intermetallic Sc2CoNiAl4 (No. 38) / r²SCAN / orbital-resolved DOS at E_F for Sc 3d (eV⁻¹ per Sc atom): 0.81 / orbital-resolved DOS at E_F for Co 3d (eV⁻¹ per Co atom): 0.83 / orbital-resolved DOS at E_F for Ni 3d (eV⁻¹ per Ni atom): 0.32 / orbital-resolved DOS at E_F for Al 3p (eV⁻¹ per Al atom): 0.36
intermetallic Sr3Pd3Zn2 (No. 63) / r²SCAN / orbital-resolved DOS at E_F for Sr 4d (eV⁻¹ per Sr atom): 0.46 / orbital-resolved DOS at E_F for Pd 4d (eV⁻¹ per Pd atom): 0.12 / orbital-resolved DOS at E_F for Zn 3d (eV⁻¹ per Zn atom): 0.006
intermetallic Ni4RhPt5 (No. 123) / r²SCAN / orbital-resolved DOS at E_F for Ni 3d (eV⁻¹ per Ni atom): 1.24 / orbital-resolved DOS at E_F for Rh 4d (eV⁻¹ per Rh atom): 1.33 / orbital-resolved DOS at E_F for Pt 5d (eV⁻¹ per Pt atom): 0.55
intermetallic Mg3Pd2In4 (No. 12) / r²SCAN / orbital-resolved DOS at E_F for Pd 4d (eV⁻¹ per Pd atom): 0.14 / orbital-resolved DOS at E_F for In 5s (eV⁻¹ per In atom): 0.072 / orbital-resolved DOS at E_F for In 5p (eV⁻¹ per In atom): 0.48
cesium gold selenide Cs4AuSe (No. 141) / r²SCAN / orbital-resolved DOS at E_F for Au 5d (eV⁻¹ per Au atom): 0.003 / orbital-resolved DOS at E_F for Se 4p (eV⁻¹ per Se atom): 0.12
intermetallic SrY2Ir2 (No. 139) / r²SCAN / orbital-resolved DOS at E_F for Sr 4d (eV⁻¹ per Sr atom): 0.13 / orbital-resolved DOS at E_F for Y 4d (eV⁻¹ per Y atom): 0.39 / orbital-resolved DOS at E_F for Ir 5d (eV⁻¹ per Ir atom): 0.14
ScNi2Pt (P4/mmm) / r²SCAN / orbital-resolved DOS at E_F for Sc 3d (eV⁻¹ per Sc atom): 0.16 / orbital-resolved DOS at E_F for Ni 3d (eV⁻¹ per Ni atom): 0.82 / orbital-resolved DOS at E_F for Pt 5d (eV⁻¹ per Pt atom): 0.27
intermetallic AgGa3Al2 (No. 12) / r²SCAN / orbital-resolved DOS at E_F for Ag 4d (eV⁻¹ per Ag atom): 0.059 / orbital-resolved DOS at E_F for Ga 4s (eV⁻¹ per Ga atom): 0.12 / orbital-resolved DOS at E_F for Ga 4p (eV⁻¹ per Ga atom): 0.27 / orbital-resolved DOS at E_F for Al 3p (eV⁻¹ per Al atom): 0.25
intermetallic CaAu2Ga2 (No. 139) / r²SCAN / orbital-resolved DOS at E_F for Ca 3d (eV⁻¹ per Ca atom): 0.40 / orbital-resolved DOS at E_F for Au 5d (eV⁻¹ per Au atom): 0.12 / orbital-resolved DOS at E_F for Ga 4s (eV⁻¹ per Ga atom): 0.061 / orbital-resolved DOS at E_F for Ga 4p (eV⁻¹ per Ga atom): 0.52
intermetallic PrMg (No. 221) / r²SCAN / orbital-resolved DOS at E_F for Pr 5d (eV⁻¹ per Pr atom): 1.73
samarium gold silicide SmAu2Si2 (No. 139) / r²SCAN / orbital-resolved DOS at E_F for Sm 5d (eV⁻¹ per Sm atom): 0.39 / orbital-resolved DOS at E_F for Au 5d (eV⁻¹ per Au atom): 0.076 / orbital-resolved DOS at E_F for Si 3p (eV⁻¹ per Si atom): 0.22
intermetallic Mg5Pd4In (No. 123) / r²SCAN / orbital-resolved DOS at E_F for Pd 4d (eV⁻¹ per Pd atom): 0.20 / orbital-resolved DOS at E_F for In 5s (eV⁻¹ per In atom): 0.077 / orbital-resolved DOS at E_F for In 5p (eV⁻¹ per In atom): 0.44
Sr3Pd20Si6 (Fm-3m) / r²SCAN / orbital-resolved DOS at E_F for Sr 4d (eV⁻¹ per Sr atom): 0.27 / orbital-resolved DOS at E_F for Pd 4d (eV⁻¹ per Pd atom): 0.22 / orbital-resolved DOS at E_F for Si 3p (eV⁻¹ per Si atom): 0.44
intermetallic YPd4Ga2Al (No. 166) / r²SCAN / orbital-resolved DOS at E_F for Y 4d (eV⁻¹ per Y atom): 0.69 / orbital-resolved DOS at E_F for Pd 4d (eV⁻¹ per Pd atom): 0.21 / orbital-resolved DOS at E_F for Ga 4s (eV⁻¹ per Ga atom): 0.069 / orbital-resolved DOS at E_F for Ga 4p (eV⁻¹ per Ga atom): 0.37 / orbital-resolved DOS at E_F for Al 3p (eV⁻¹ per Al atom): 0.24
L10 AuPd (No. 123) / r²SCAN / orbital-resolved DOS at E_F for Pd 4d (eV⁻¹ per Pd atom): 0.63 / orbital-resolved DOS at E_F for Au 5d (eV⁻¹ per Au atom): 0.13
La2WMoC3 (Cm) / r²SCAN / orbital-resolved DOS at E_F for La 5d (eV⁻¹ per La atom): 0.27 / orbital-resolved DOS at E_F for La 4f (eV⁻¹ per La atom): 0.071 / orbital-resolved DOS at E_F for W 5d (eV⁻¹ per W atom): 0.44 / orbital-resolved DOS at E_F for Mo 4d (eV⁻¹ per Mo atom): 0.57 / orbital-resolved DOS at E_F for C 2p (eV⁻¹ per C atom): 0.11
Ru3RhAl4 (P4/mmm) / r²SCAN / orbital-resolved DOS at E_F for Ru 4d (eV⁻¹ per Ru atom): 1.34 / orbital-resolved DOS at E_F for Rh 4d (eV⁻¹ per Rh atom): 0.34 / orbital-resolved DOS at E_F for Al 3p (eV⁻¹ per Al atom): 0.14
intermetallic Zr5CuAl2 (No. 55) / r²SCAN / orbital-resolved DOS at E_F for Zr 4d (eV⁻¹ per Zr atom): 1.07 / orbital-resolved DOS at E_F for Cu 3d (eV⁻¹ per Cu atom): 0.13 / orbital-resolved DOS at E_F for Al 3p (eV⁻¹ per Al atom): 0.44
intermetallic HfZr5Ga3 (No. 193) / r²SCAN / orbital-resolved DOS at E_F for Hf 5d (eV⁻¹ per Hf atom): 1.39 / orbital-resolved DOS at E_F for Zr 4d (eV⁻¹ per Zr atom): 1.13 / orbital-resolved DOS at E_F for Ga 4s (eV⁻¹ per Ga atom): 0.026 / orbital-resolved DOS at E_F for Ga 4p (eV⁻¹ per Ga atom): 0.21
La5ScMg6 (Cmmm) / r²SCAN / orbital-resolved DOS at E_F for La 5d (eV⁻¹ per La atom): 1.48 / orbital-resolved DOS at E_F for La 4f (eV⁻¹ per La atom): 0.14 / orbital-resolved DOS at E_F for Sc 3d (eV⁻¹ per Sc atom): 1.68
intermetallic PtAu2Sn4 (No. 12) / r²SCAN / orbital-resolved DOS at E_F for Pt 5d (eV⁻¹ per Pt atom): 0.16 / orbital-resolved DOS at E_F for Au 5d (eV⁻¹ per Au atom): 0.086 / orbital-resolved DOS at E_F for Sn 5s (eV⁻¹ per Sn atom): 0.072 / orbital-resolved DOS at E_F for Sn 5p (eV⁻¹ per Sn atom): 0.38
Y2Co15Cu2 (R-3m) / r²SCAN / orbital-resolved DOS at E_F for Y 4d (eV⁻¹ per Y atom): 0.41 / orbital-resolved DOS at E_F for Co 3d (eV⁻¹ per Co atom): 0.67 / orbital-resolved DOS at E_F for Cu 3d (eV⁻¹ per Cu atom): 0.088
Ba5Pd6Ge6 (Im-3m) / r²SCAN / orbital-resolved DOS at E_F for Ba 5d (eV⁻¹ per Ba atom): 0.50 / orbital-resolved DOS at E_F for Pd 4d (eV⁻¹ per Pd atom): 0.18 / orbital-resolved DOS at E_F for Ge 4s (eV⁻¹ per Ge atom): 0.008 / orbital-resolved DOS at E_F for Ge 4p (eV⁻¹ per Ge atom): 0.49
copper silicide CuSi (No. 71) / r²SCAN / orbital-resolved DOS at E_F for Cu 3d (eV⁻¹ per Cu atom): 0.082 / orbital-resolved DOS at E_F for Si 3p (eV⁻¹ per Si atom): 0.24
ScMoB2 (Pmc21) / r²SCAN / orbital-resolved DOS at E_F for Sc 3d (eV⁻¹ per Sc atom): 0.38 / orbital-resolved DOS at E_F for Mo 4d (eV⁻¹ per Mo atom): 0.79 / orbital-resolved DOS at E_F for B 2p (eV⁻¹ per B atom): 0.089
intermetallic V5Mo4Cr2 (No. 2) / r²SCAN / orbital-resolved DOS at E_F for V 3d (eV⁻¹ per V atom): 0.91 / orbital-resolved DOS at E_F for Mo 4d (eV⁻¹ per Mo atom): 0.41 / orbital-resolved DOS at E_F for Cr 3d (eV⁻¹ per Cr atom): 0.50
Ru3CuAl4 (Pmmm) / r²SCAN / orbital-resolved DOS at E_F for Ru 4d (eV⁻¹ per Ru atom): 0.35 / orbital-resolved DOS at E_F for Cu 3d (eV⁻¹ per Cu atom): 0.034 / orbital-resolved DOS at E_F for Al 3p (eV⁻¹ per Al atom): 0.12
intermetallic Ti2RuZn (No. 123) / r²SCAN / orbital-resolved DOS at E_F for Ti 3d (eV⁻¹ per Ti atom): 0.46 / orbital-resolved DOS at E_F for Ru 4d (eV⁻¹ per Ru atom): 0.15 / orbital-resolved DOS at E_F for Zn 3d (eV⁻¹ per Zn atom): 0.012
Mo2CoRh5 (Amm2) / r²SCAN / orbital-resolved DOS at E_F for Mo 4d (eV⁻¹ per Mo atom): 0.76 / orbital-resolved DOS at E_F for Co 3d (eV⁻¹ per Co atom): 0.64 / orbital-resolved DOS at E_F for Rh 4d (eV⁻¹ per Rh atom): 0.60
ordered Sr0.75Ca0.25Ag (No. 6) / r²SCAN / orbital-resolved DOS at E_F for Sr 4d (eV⁻¹ per Sr atom): 0.65 / orbital-resolved DOS at E_F for Ca 3d (eV⁻¹ per Ca atom): 0.44 / orbital-resolved DOS at E_F for Ag 4d (eV⁻¹ per Ag atom): 0.025
calcium yttrium rhodium antimonide Ca2YRh4Sb3 (No. 115) / r²SCAN / orbital-resolved DOS at E_F for Ca 3d (eV⁻¹ per Ca atom): 0.27 / orbital-resolved DOS at E_F for Y 4d (eV⁻¹ per Y atom): 0.45 / orbital-resolved DOS at E_F for Rh 4d (eV⁻¹ per Rh atom): 0.43 / orbital-resolved DOS at E_F for Sb 5s (eV⁻¹ per Sb atom): 0.028 / orbital-resolved DOS at E_F for Sb 5p (eV⁻¹ per Sb atom): 0.34
intermetallic La2Pd (No. 62) / r²SCAN / orbital-resolved DOS at E_F for La 5d (eV⁻¹ per La atom): 1.11 / orbital-resolved DOS at E_F for La 4f (eV⁻¹ per La atom): 0.11 / orbital-resolved DOS at E_F for Pd 4d (eV⁻¹ per Pd atom): 0.20